Simulation summary

[PBEsol] Mn2CoNi (space group P4/mmm), (110) face, 4.0 Å thick layer: mean NN distance = 2.377 Å, slab thickness between the outermost nuclei = 2.104 Å, shortest interatomic distance = 2.370 Å
[PBE] Pt2GeSi, thin film exposing the (010) face, thickness ≈ 12 Å, indices referred to the ordered cell, Pb substituted for the outermost Ge: mean NN distance = 2.447 Å, thickness excluding van der Waals radii = 11.54 Å, shortest interatomic distance between a substituted site and the remainder of the film = 2.877 Å
[PBEsol] TiPtSi (space group Pnma), (010) face, 7.6 Å thick layer: mean NN distance = 2.448 Å, slab thickness between the outermost nuclei = 6.026 Å, shortest interatomic distance = 2.345 Å
[PBEsol] TiMoSi4 (space group F222), (110) face, 6.1 Å thick layer: mean NN distance = 2.447 Å, slab thickness between the outermost nuclei = 5.467 Å, shortest interatomic distance = 2.368 Å
[PBE+D3(BJ)] AlBr3 (space group C2/m), sheet, 3 layers: mean NN distance = 2.509 Å, thickness excluding van der Waals radii = 15.38 Å, mean interlayer d-spacing = 6.245 Å
[PBEsol] Al2NP (space group R3m), (11-20) face, 8.6 Å thick layer: mean NN distance = 1.983 Å, slab thickness between the outermost nuclei = 7.988 Å, shortest interatomic distance = 1.814 Å
[PBE] TaW3 (space group R-3m), (0001) face, 5.6 Å thick layer: mean NN distance = 2.585 Å, slab thickness between the outermost nuclei = 4.330 Å, shortest interatomic distance = 2.517 Å
[LDA] YB4 (space group P4/mbm), (100) face, 7.0 Å thick layer: mean NN distance = 1.839 Å, slab thickness between the outermost nuclei = 5.998 Å, shortest interatomic distance = 1.602 Å
[r2SCAN+D3(BJ)] SnSSe (space group Cm), 2D form, thickness 1 layer: mean NN distance = 2.615 Å, thickness excluding van der Waals radii = 3.270 Å, a = 3.741 Å, cell length b = 19.39 Å
[PBE] IrCo4 (space group C2/m), (001) face, 16.1 Å thick layer: mean NN distance = 2.475 Å, slab thickness between the outermost nuclei = 14.95 Å, shortest interatomic distance = 2.448 Å
[LDA] InGaN2 (space group P3m1), (11-20) face, 6.6 Å thick layer: mean NN distance = 1.922 Å, slab thickness between the outermost nuclei = 5.264 Å, shortest interatomic distance = 1.830 Å
[PBEsol] NbCoPb (space group F-43m), (110) face, 6.3 Å thick layer: mean NN distance = 2.506 Å, slab thickness between the outermost nuclei = 4.804 Å, shortest interatomic distance = 2.377 Å
[PBEsol] BaIn2SiGe (space group I4mm), (100) face, 4.6 Å thick layer: mean NN distance = 2.818 Å, slab thickness between the outermost nuclei = 2.998 Å, shortest interatomic distance = 2.514 Å
[PBEsol] MoMn (space group Cmmm), (010) face, 8.5 Å thick layer: mean NN distance = 2.540 Å, slab thickness between the outermost nuclei = 6.361 Å, shortest interatomic distance = 2.517 Å
[PBE] face-centered cubic Pd, (111) face, 6.8 Å thick layer: mean NN distance = 2.787 Å, slab thickness between the outermost nuclei = 4.559 Å, shortest interatomic distance = 2.787 Å
[PBE] PtPdCu2 (space group C2/m), (010) surface, 5.5 Å film: mean NN distance = 2.581 Å, slab thickness between the outermost nuclei = 4.166 Å, shortest interatomic distance = 2.550 Å